crystal & symmetry & system & functional & remark & result \\
\hline
Cd5ZnS5Te & Cm & In substituting for Cd (site 2 of 5), 10% In & r²SCAN & doubtful: the k-mesh, or the interpolation on it, may be too coarse & average nearest-neighbor distance at the 4-coordinate dopant site 2.674 Å \\
Cd4Hg3Te7 & Imm2 & neutral Cd interstitial, 28-atom cell, from the pure elements & GGA-PBEsol & - & ΔEf 0.66 eV \\
CNb2Se2 & P-3m1 & C_i[0], supercell size: 35 atoms, reference: pure elements & PET-OMat-S (machine-learned potential) & doubtful: it includes the strain energy of another functional's geometry & ΔEf 3.55 eV \\
strontium calcium nickel fluoride SrCaNi4F12 & C2/m & - & HSE & - & calculated energy gap 6.37 eV \\
hafnium zirconium titanium sulfide HfZr2TiS8 & P-3m1 & As_S (site 1 of 4), 1/24 substitution & rVV10 & - & calculated ε(lowest unoccupied) − ε(highest occupied) 0.000 eV \\
4H-BaRuO3 & P63/mmc & Fe substituting for Ru, 1 in 8 & r²SCAN & doubtful: the cells may be in different spin or electronic states, so their differences needn't come from the stated change & ΔE_sub -2.41 eV \\
vanadium copper oxide VCu3O6 & Cmc21 & (110) slab, 13.2 Å thick & r²SCAN & - & ionization potential 6.59 eV \\
CaV2O4 & Cmcm & - & r²SCAN & - & cell length a 3.048 Å; b 9.727 Å; cell length c 9.951 Å \\
magnesium zinc oxide MgZn6O7 & Cm & H_i[0], supercell size: 28 atoms, reference: pure elements & r²SCAN & - & ΔEf 1.69 eV \\
Mg-Y-Hg-Tl compound MgYHgTl & F-43m & - & SevenNet-0 (machine-learned potential) & - & longitudinal sound velocity vl (polycrystalline) 2.689 km/s; polycrystalline transverse sound velocity 1.033 km/s; θD^el 120.2 K \\
hcp Al & - & Ge_Al, with 1.39% germanium & r²SCAN+D3(BJ)-ATM & doubtful & DOS within ~0.4 eV of EF 0.456 states/eV per atom \\
LaAg6Al6 & C2/m & - & HSE & - & DOS within ~0.4 eV of EF 0.257 states/eV per atom \\
scandium arsenide Sc3As2 & Pnma & (010) slab, 5.8 Å thick & r²SCAN & - & work function φ 3.58 eV \\
CsK4H5 & C2/m & (110) surface, 11.5 Å film & HSEsol & - & calculated energy gap 3.10 eV \\
D022 NbPd3 & I4/mmm & Zr_Pd (site 1 of 2), 1/27 substitution & PET-OMat-S (machine-learned potential) & - & ΔE_sub 0.47 eV \\
Pd-Pb compound Pd2Pb & Pnma & - & GGA-PBEsol & - & DOS within ~0.4 eV of EF 0.415 states/eV per atom \\
calcium cadmium antimonide Ca2CdSb2 & Cmc21 & (100) slab, 9.2 Å thick & HSE12+SOC & doubtful: it includes the strain energy of another functional's geometry & surface formation energy 0.78 J m⁻² \\
HfMo3Se2Te6 & P3m1 & Bi_Te (site 5 of 6), 1/24 substitution & rVV10 & - & DOS within ~0.4 eV of EF 0.378 states/eV per atom \\
potassium nitride KN3 & R-3m & (11-20) slab, 10.3 Å thick & HSE & - & surface formation energy 0.16 J m⁻² \\
molybdenum manganese arsenide MoMnAs & F-43m & (110) slab, 7.9 Å thick & GGA-PBEsol & - & surface formation energy 2.41 J m⁻² \\
MoNi2Si2 & P4/mbm & - & MACE-MPA-0 (machine-learned potential) & without LO-TO splitting & highest optical phonon frequency at Γ 374 1/cm \\
yttrium germanide Y3Ge2 & P4/mbm & - & r²SCAN & - & volume 24.5 Å³ per atom \\
Ni2SnTe2 & P63/mmc & sheet, 1 layer & DFT-LDA & - & cleavage energy Ecl 0.63 J m⁻² \\
HfO6SiSn2 & R3 & V_Hf[0], periodic cell with 40 atoms & rVV10 & doubtful & cell spin magnetic moment 1.994 μB; max. atomic spin moment ms 0.175 μB \\